DFT results

1. Ca2NiN2 (C2/m): DFT (r2SCAN) average of the 3 shortest interatomic distances from the Ni site 1.856 angstrom